We ran DFT (r2SCAN) on brittle cleavage along a (100) sheet of Ge solutes occupying Si lattice sites in cubic elemental silicon (Si) (Fd-3m, No. 227) (Γ_Ge = 1.69 nm⁻² (1 per 4 primitive 2D cells), cell charge q = 0, cut between atomic planes spaced by 1.36 Å, post-cleavage state with Ge on the geometry-optimized surface) (remark: may be a surface state) and found that its vacuum-referenced binding energy of the highest occupied state of the Ge-bearing face is 5.17 eV.